According to HSE06//r2SCAN+rVV10, the removal of one surface atom as In(g) on initially bare InP(110), after adsorbing 24.5 O per nm² (1.47 nm² cell) (remark: not checked against measurements; a rebuilt layer, which a real surface needn't reach; an upper bound) has a removal energy (at the easiest site found, with any ligands taken from the surface) of 5.28 eV.

At the r2SCAN meta-GGA level, an O atom (bonded to 2 Ga and 2 Zn at 1.87 to 2.19 Å) in amorphous ternary oxide containing gallium and zinc in a mole ratio of 1 to 2 (defect-free, quenched sample 3) (remark: such values missed their lab check; a learned potential made the glass) shows a quadrupole coupling C_Q of ¹⁷O of 1.97 MHz and a field-gradient asymmetry η of 0.37.

According to HSE06 on r2SCAN geometries, a Zn atom (bonded to 4 O at 1.92 to 2.02 Å) in amorphous InGaZnO_x (In/Ga/Zn molar ratio 1/3/6) (defect-free, quenched sample 5) (remark: such values missed their lab check; a learned potential made the glass) has a quadrupole coupling C_Q of ⁶⁷Zn of 23.9 MHz.

At the ωB97X-D3(BJ) level, the gas-phase oxygen transfer Ir(hfac)(CO) + N2O → IrO(hfac)(CO) + N2 (hfac: hexafluoroacetylacetonate) shows an activation entropy at 298 K and 1 bar (from separated reactants, singlet path) of -141.0 J/(mol K) and a zero-point contribution to the activation enthalpy (from separated reactants, singlet path) of -5.9 kJ/mol.

According to r2SCAN on r2SCAN+rVV10 geometries, a substrate-free Hf<sub>0.5</sub>Zr<sub>0.5</sub>O<sub>2</sub> film with a thickness of 8 cation layers, cut parallel to the (101) plane of the polar Pca21 crystal (polar axis c, Hf and Zr in alternate planes, at +1.5% biaxial strain, with 1 × (OH⁻ added on the positive face and H⁺ added on the negative face) per 38 Å² cell) (remark: not checked against measurements) has a surface energy (mean of both faces, relative to the equally strained crystal and free H2O at 0 K) of 1.27 J/m2, an energy relative to the bulk monoclinic (P21/c) phase without strain and free H2O at 0 K of 442.5 meV per cation and an energy of the equally strained crystal that it was cut from relative to the bulk monoclinic (P21/c) phase without strain of 66.1 meV per cation.

At the PBEsol ΔSCF on r2SCAN+rVV10 geometries level, an N atom (bonded to 2 C and Hf, and to Hf of the surface; N-C 1.47 Å, N-Hf 2.29 Å, N-surface Hf 2.22 Å) of intact adsorbed HfCp(NMe2)3 on HfO<sub>2</sub>(001) (monoclinic, clean surface) (coverage 0.95 per nm²) (remark: its lab check passed, but had no case like this; the surface is metastable, as it has a lower form; partly dissociated, with a bond stretched by over 18%; a bond of the surface opens) shows a core-level N 1s binding energy (from the vacuum level of the adsorbate-free surface, calibrated to one measured line) of 403.40 eV.

According to optB88-vdW//rev-vdW-DF2, the reaction AlH3(N(CH3)3)* → AlH3* + N(CH3)3* on Al/Ir-terminated IrAl(110) precovered with 15.6 Ir per nm² (1.02 nm² cell) (remark: the same calculation in rev-vdW-DF2 missed its lab check on clean surfaces' barriers; a bond is so stretched that an adsorbate may be little more than its pieces; an adsorbed state may be short-lived; it may split as it lands; no saddle, and the path may rise further) has an energy of the proposed path's top above the adsorbed reactant of 1.87 eV.

According to r2SCAN meta-GGA, Li-for-Zr substitution in amorphous Ni<sub>50</sub>Zr<sub>50</sub> (mean over sites) (remark: this method missed its lab check; a learned potential made the glass; only 1 site gave a value; sites were chosen for an easy hop of the host's atom) has an activation energy of the vacancy hop relative to Zr's own (barrier difference less binding) of 0.07 eV.

At the PBE0-D3(BJ) on a saddle from the learned potential OrbMol-v2 level, the gas-phase protolysis Ta(CH3)3Cl2 + N2H4 → Ta(NH2NH)(CH3)3Cl + HCl (remark: not checked against measurements; DFT didn't confirm this saddle) shows a transition-state electronic energy relative to the separated reactants (singlet path, step 1 of 2) of -13.6 kJ/mol.

At the r2SCAN meta-GGA level, Mn diffusion by exchange with a vacancy in cubic tungsten in Pm-3n, cubic (on W's site, paired with a vacancy of W) shows a Bader charge of Mn (at the transition state) of 0.24 e, a magnetic moment of Mn (at the transition state) of 2.68 μB, a relaxation volume (at the transition state) of -9.3 Å³ and a shortest Mn-W distance (at the transition state) of 2.47 Å.

According to r2SCAN meta-GGA, a Zn atom (bonded to 4 O; 3.68 Å from the defect) at two interstitial H from a split H2 (charge 0; as one H on metal and a hydroxyl; the metals nearest to either H are Zn at 1.8 Å, In at 2.0 Å, Zn at 2.5 Å, In at 2.6 Å and In at 2.6 Å) in amorphous ternary oxide containing indium and zinc in a mole ratio of 2 to 1 (remark: such values missed their lab check; a learned potential made the glass) has a quadrupole coupling C_Q of ⁶⁷Zn of 30.7 MHz and a field-gradient asymmetry η of 0.55.

At the r2SCAN+rVV10 level, wurtzite AlN with 8.33% Ca and 8.33% Zr on the cation sublattice ((0001) film at -3% biaxial strain, one quasi-random Al40Ca4Zr4N48 cell, uniform polarization reversal through the layered hexagonal structure) (remark: this method missed its lab check; real films switch at far lower fields) shows an intrinsic coercive field from the path's steepest slope (forward) of 48.8 MV/cm and an intrinsic coercive field from the path's steepest slope (backward) of 46.6 MV/cm.